DFT results

Hf₂N₅Ti₂Zr in R3m (+1.5% biaxial strain parallel to (0001)) was studied in DFT (LDA), where its ε_⊥ (normal to the (0001) plane) equals -1.204 %.
Within DFT (PBE), Nb₃Te₄ in P6₃/m (-2% uniaxial strain parallel to [1-100]) is found to have a density of states N(E) averaged over approximately E_F ± 0.4 eV of 0.452 states/eV per atom, an E_strain of 2.188 meV/atom and a uniaxial stress σ (positive in tension) of -1.336 GPa.
Within DFT (PBE), AlGaN₂ in P3m1 (+0.75% biaxial strain parallel to (11-20)) is found to have an electron effective mass of 0.22 m0.
FeP₂S₆V in C2 (at 3 gigapascals) was studied in rVV10, where its net spin moment equals 0.10 μB/atom.
AuBaLaSi₃ in Amm2 was studied in DFT (PBEsol) (remark: doubtful: it includes the strain energy of another functional's geometry), where its E_f equals -0.66 eV per atom.
AlAs₂Ga₂P in Cm was studied in DFT (PBE) (remark: doubtful: it includes the strain energy of another functional's geometry), where its E_f equals -0.40 eV per atom.
rhombohedral BiI₃ was studied in PBE+D3(BJ), where its mass density equals 5.806 g/cm3, its mean NN distance equals 3.089 Å, its lattice parameter a equals 7.525 Å, its c-axis lattice parameter equals 20.64 Å and its average distance from the Bi site to its 6 nearest neighbors equals 3.096 Å. In experiments on it, the density is 5.778 g/cm³ (293 K) and a = 7.52, c = 20.7 Å.
A two-dimensional crystal of CuO was studied in DFT (PBEsol), where its density of states N(E) averaged over approximately E_F ± 0.4 eV equals 0.449 states/eV per atom.
GeS₂ in Ibam (-2.4% biaxial strain parallel to (001)) was studied in rVV10, where its electron effective mass equals 0.54 m0.
Ga₃In₂N₅ in C2 was studied in GFN1-xTB (tight binding), where its Debye temperature from elastic constants equals 368.0 K.
FeKLaO₆Ta in F-43m was studied in SCAN (remark: doubtful: the cells may be in different spin or electronic states, so their differences needn't come from the stated change), where its net spin moment equals 0.20 μB/atom.
Within DFT (PBE), Ge₁₃Si₃ in Cm (remark: doubtful: it includes the strain energy of another functional's geometry) is found to have an E_f of 0.04 eV per atom.